{"formula": "iridium", "sg": "Fm-3m", "case": "freestanding (111) thin film (t = 0.67 nm), 3 atomic layers, with 7.8 O atoms/nm² adsorbed in an ordered layer on the top face, 300 K, current along [10-1]", "xc": "PBEsol + non-self-consistent spin-orbit coupling on rescaled r2SCAN geometries", "remark": "not checked against measurements; functionals differ widely on its moments", "ballistic-limit G/W (chemical potential shift Δμ = -0.2 eV) [G₀/nm]": 11.8, "ballistic-limit G/W (chemical potential shift Δμ = -0.1 eV) [G₀/nm]": 12.0, "ballistic-limit G/W (chemical potential shift Δμ = +0.1 eV) [G₀/nm]": 11.7, "ballistic-limit G/W (chemical potential shift Δμ = +0.2 eV) [G₀/nm]": 10.4}
{"formula": "rhodium", "sg": "Fm-3m", "case": "freestanding (100) thin film (t = 3.04 nm), 16 atomic layers, 300 K, current along [011]", "xc": "PBEsol on rescaled r2SCAN geometries", "remark": "not checked against measurements", "ballistic-limit G/W (chemical potential shift Δμ = -0.2 eV) [G₀/nm]": 69.3, "ballistic-limit G/W (chemical potential shift Δμ = -0.1 eV) [G₀/nm]": 70.1, "ballistic-limit G/W (chemical potential shift Δμ = +0.1 eV) [G₀/nm]": 71.7, "ballistic-limit G/W (chemical potential shift Δμ = +0.2 eV) [G₀/nm]": 72.8}